Calculated properties

| compound | case | theory | remark | ²⁹Si Fermi contact term [MHz] | ²⁹Si anisotropic HFCC A$_{aniso}$ (A∥ = A$_{iso}$ + 2A_aniso) [MHz] |
|---|---|---|---|---|---|
| c-Si | interstitial Li next to a single vacancy, charge +1, spin 1, about C3v symmetry, nucleus: Si with 4 Si at 2.36 to 2.37 Å, 3.69 Å from the atom with the most spin, mean of 3 alike | DD-PBE0 on HSE06 geometries | the isotropic part lacks core polarization | -9.74 | -2.42 |
| 4H-SiC | Sc substituting for Si next to P substituting for Si, 4H polytype, charge +1, spin 1/2, on the quasi-cubic site of Si and the quasi-cubic site of Si, about C1 symmetry, nucleus: Si with 4 C at 1.86 to 1.90 Å, 1.88 Å from the atom with the most spin | r2SCAN on HSE06 geometries | the isotropic part lacks core polarization | 24.7 | -0.42 |
| beta-Si$_{3}$N$_{4}$ | Pd substituting for Si, charge -1, spin 3/2, about Cs symmetry, nucleus: Si with 4 N at 1.68 to 1.74 Å, 3.09 Å from the atom with the most spin | DD-PBE0 on HSE06 geometries | the ground state is unsure; the isotropic part lacks core polarization | 2.16 | -0.43 |